Calculated properties

When the reaction LaBr* + F* + HBr(g) → LaBr2* + HF(g) at a top La atom (originally bonded to 9 F) on LaF3(0001) (1.33 nm² cell) is calculated with HSE06-D3(BJ)//r²SCAN+rVV10 (remark: not checked against measurements), the energy change on ligand uptake is -0.42 eV.

When the reaction Ti* + CF3COOH(g) → Ti(CF3COO)* + H* (on O) at a top Ti atom (originally bonded to 5 O) on bare rutile TiO2(110) (1.15 nm² cell) is calculated with r²SCAN+rVV10 (remark: not checked against measurements; sensitive to the slab's thickness), the energy change on ligand uptake is -2.30 eV.